formula, space group, functional, result
BN₂Sb, R3m, r²SCAN, density 6.261 g/cm³; mean distance to the nearest neighbour 1.729 Å; lattice constant a 2.890 Å; lattice constant c 17.66 Å; mean distance from the Sb site to its 4 nearest neighbours 2.253 Å
Ni₃Pd, Cmmm, WC, mean Fermi velocity 2.792 10⁵ m/s; spin polarisation near the Fermi level -66.37 %; largest spin moment on one atom 0.706 μB